At the PET-OMat-S (machine-learned potential) level, neutral $\mathrm{Va_{Ca}}$ in Ca$_2$LaGa$_6$ (space group P$\bar{3}$1m) (54-atom cell, chemical potentials of the pure elements) (remark: doubtful) shows a defect formation energy of 2.80 eV.

At the HSEsol level, a WMoSiGe$_3$(010) slab (space group Cm) (film 9.8 angstroms in thickness) shows a calculated band gap of 0.00 eV.